According to HSE06, a substitutional tellurium impurity neighboring a substitutional bismuth impurity in diamond cubic Si (Fd-3m) (in its lowest form at each charge) (remark: the pair may not be bound; a charge isn't stable at this strain) has a change in formation energy at -2% biaxial strain in the (001) plane in the most favourable orientation (charge +3, Fermi level at the valence band top) of 725 meV and a change in formation energy at +2% biaxial strain in the (001) plane in the most favourable orientation (charge +3, Fermi level at the valence band top) of 52 meV. According to HSE06, Mg on C's site next to interstitial H in C (Fd-3m) (charge +1, spin 1, about C3v symmetry, nucleus: C with 4 C at 1.47 to 1.56 Å, 1.47 Å from the atom with the most spin, mean of 6 alike) has an isotropic ¹³C hyperfine coupling a of -7.39 MHz, an axial ¹³C hyperfine coupling b (A∥ = a + 2b) of 1.28 MHz, a net spin on the atom (in its Voronoi cell) of 0.009 electrons, a net s spin on the atom (in its PAW sphere) of -0.002 electrons and a net p spin on the atom (in its PAW sphere) of 0.001 electrons. According to optB86b-vdW on r²SCAN geometries, vacancy-assisted platinum migration in Ti2AlN (P6_3/mmc) (on Al's site, paired with a vacancy of Al) (remark: the same calculation in r2SCAN missed its lab check) has an activation energy of diffusion at a fixed vacancy concentration of 0.78 eV. According to r²SCAN+rVV10, a 2-atom Cu cluster on bare monoclinic WO3(001) (lowest form found, unreacted with the surface) (remark: this method missed its lab check) has a binding energy per atom against isolated adatoms (positive if bound) of -0.38 eV, an energy to detach one atom as an isolated adatom of -0.77 eV, an energy per atom relative to the bulk metal of 1.02 eV and a binding energy per atom against free atoms (positive if bound) of 3.11 eV. According to r2SCAN, an O atom (bonded to 1 In and 2 Ga; 2.68 Å from the defect) at an O vacancy holding one H (charge +1; as H on metal; the missing O was bonded to 1 In and 2 Ga; nearest metals Ga at 1.7 Å, In at 2.0 Å, Ga at 2.6 Å, Ga at 3.3 Å and In at 3.4 Å) in a-In-Ga-O (cation ratio In:Ga = 1:2) (remark: not checked against measurements; a learned potential made the glass; without the cell's charged background, about 0.2 eV higher per unit of positive charge; with the core hole its sign may differ) has an initial-state O 1s binding-energy shift (relative to its element's mean in the defect-free film) of -0.05 eV and an initial-state O 1s binding-energy shift (relative to the same atom without the defect) of 0.02 eV. At the rev-vdW-DF2//r²SCAN+rVV10 level, W(NtBu)2(NMe2)2 adsorbed on Ge(100)-(2×1), with one H on each dimer atom (coverage 0.39 per nm², intact) (remark: not checked against measurements) shows an adsorption energy (negative if bound) of -0.61 eV. According to r²SCAN on r²SCAN+rVV10 geometries, a surface O atom (bonded to Si, and to Si of the adsorbate; 0.1 Å above the adsorbate-free surface's top heavy atom) beside the adsorbed product of the step O-SiH(NMe2)2* + H2O2 → O-Si(NMe2)2(OH)* + H2O (earlier: SiH(NMe2)3 binds at O-H and loses NMe2 as HNMe2) on α-cristobalite SiO2(101) with 4.9 single silanols per nm² (coverage 0.61 per nm²) (remark: the product may have lower forms) has a Bader charge of O (ground state) of -1.64 e and a Bader charge of O (with the core hole, counting its charge) of -0.91 e. At the DD-r²SCAN level, a vacancy on the gallium sublattice neighboring tin incorporated on the gallium sublattice in alpha-GaN (in its lowest form at each charge) (remark: not checked against measurements) shows a lowest principal value of the elastic dipole (positive if it expands the crystal) (charge -2, Fermi level at the valence band top) of 9.7 eV, a middle principal value of the elastic dipole (positive if it expands the crystal) (charge -2, Fermi level at the valence band top) of 11.6 eV and a highest principal value of the elastic dipole (positive if it expands the crystal) (charge -2, Fermi level at the valence band top) of 12.9 eV. According to HSE06-D3(BJ)//r²SCAN+rVV10, the reaction Zr(DME)* + 4 F* → Zr vacancy + ZrF4(DME)(g) (DME = 1,2-dimethoxyethane) at a top Zr atom (originally bonded to 6 F; already out on the surface, 6.4 Å from its lattice site) on fluorinated m-ZrO2(-111) with 18.0 F/nm² (in a rebuilt form of the surface, 1.33 nm² cell) (remark: not checked against measurements; includes a rearrangement of the surface; the surface has many rebuilt forms, and lower ones may exist; the surface is metastable, as it has a lower form) has a desorption energy of the etch product of 3.39 eV. According to HSE06, a vacancy on the aluminum sublattice neighboring calcium incorporated on the aluminum sublattice in alpha-Al2O3 (charge -3, spin 1/2, about C1 symmetry, nucleus: Al with 6 O at 1.83 to 1.97 Å, part of the defect, 3.7 Å from the atom with the most spin) (remark: the isotropic part lacks core polarization) has an isotropic ²⁷Al hyperfine coupling a of -0.06 MHz and an axial ²⁷Al hyperfine coupling b (A∥ = a + 2b) of 0.33 MHz. At the DD-r²SCAN level, nitrogen incorporated on the oxygen sublattice in cassiterite (SnO2) (net spin 1 μB at charge +4 and 2 μB at charge +3, in a metastable form at charge +4) (remark: it has rearranged away from the named sites; the same atoms are lower as another defect; one charge is never the lowest (negative U); an unsure charge correction; one vibration describes it poorly; from an extrapolated curve; such values missed their lab check) shows a Huang Rhys factor (charge +4, from the geometry of charge +3) of 35 and a Huang Rhys factor (charge +3, from the geometry of charge +4) of 140. According to DD-RSH-CAM, the platinum interstitial in B4C (Cm) has a distance from the Pt atom to its nearest neighbour, B (charge +2) of 1.97 Å, a distance from the Pt atom to its nearest neighbour, B (charge +1) of 1.96 Å, a distance from the Pt atom to its nearest neighbour, B (charge 0) of 2.01 Å and a distance from the Pt atom to its nearest neighbour, B (charge -2) of 1.99 Å. According to r²SCAN+rVV10//rev-vdW-DF2, the fragmentation of surface-bound Ti(cyclo[CCHCHCHCH]) into Ti and cyclo[CCHCHCHCH] adsorbates on the (0001) face of Ti5Si3 (Si/Ti-terminated) (remark: the same calculation in rev-vdW-DF2 missed its lab check; run without spin, with rev-vdW-DF2's change with spin added; the program warned about an electronic state; the saddle has no imaginary mode on a rigid slab) has an activation barrier from the adsorbed reactant of 0.90 eV. According to r2SCAN, an O atom (neighbours In at 2.05 Å (which has 7 O), In at 2.09 Å (5 O), Ga at 2.11 Å (5 O), In at 2.14 Å (5 O); 2.52 Å from the defect) at interstitial H (charge -1; as H on metal; nearest metals Ga at 1.6 Å, In at 2.1 Å, In at 2.6 Å, In at 3.2 Å and In at 3.5 Å) in a-In-Ga-O (cation ratio In:Ga = 2:1) (remark: not checked against measurements; a learned potential made the glass; usually not the lowest form at this charge; without the cell's charged background, about 0.2 eV higher per unit of positive charge; with the core hole its sign may differ) has an initial-state O 1s binding-energy shift (relative to its element's mean in the defect-free film) of -0.16 eV and an initial-state O 1s binding-energy shift (relative to the same atom without the defect) of -0.77 eV. At the r²SCAN-D4//ωB97X-D3(BJ) level, the initial complex [V(N(CH3)2)4, H] of the gas-phase abstraction channel giving V(CH3NCH2)(N(CH3)2)3 + H2 (triplet) (remark: not checked against measurements) shows an enthalpy at 298 K relative to the separated reactants of -2.8 kJ/mol. At the HSE06 level, N on O's site with added H near the interface of amorphous SiO2 on β-Ga2O3(-201) (3.1 Å into the β-Ga2O3 from interface 1) (remark: one site in one model; a metastable level; the passivant doesn't stay bonded at the defect; this method missed its lab check) shows a transition level above valence band of β-Ga2O3 (+2/+1) of 1.18 eV and a transition level above valence band of β-Ga2O3 (+1/0) of 1.07 eV.